First-principles data

1. ZnFe2Se4 [C2/m]: PBEsol calculated electronic band gap 0.00 eV
2. Re3TaS5Te3 [P3m1]: rev-vdW-DF2 volume 20.2 Å3/atom